Computed values

## a 3-atom Au cluster on Si(100)-(2×1), with one H on each dimer atom, lowest form found, including any reaction with the surface
PBEsol results
remark: the same calculation in r2SCAN+rVV10 missed its lab check; it reacts with the surface, and a lower structure may well be missing
Eb/n relative to isolated adatoms (positive = attractive): 0.61 eV
E_form per atom (vs. bulk metal): 0.82 eV
cohesive energy per atom of the adsorbed cluster, including its bonding to the surface, vs. free atoms (positive = bound): 2.91 eV